Calculated properties

| compound | symmetry | case | theory | result |
|---|---|---|---|---|
| CaMgCu | P2$_{1}$/c, #14 | indium incorporated on the magnesium sublattice (In$_{Mg}$), on 1 of 8 sublattice sites | SevenNet-0 (machine-learned potential) | energy of substitution -0.63 eV |
| MnFeCo$_{2}$Ni$_{4}$ | C2/m, #12 | - | PBEsol | D(E) averaged from about 0.4 eV below to about 0.4 eV above E$_{F}$ 1.133 states/eV per atom; spin polarisation of the electronic states near the Fermi level -9.66 %; largest single-site spin moment (m$_{max}$) 2.807 μ_B |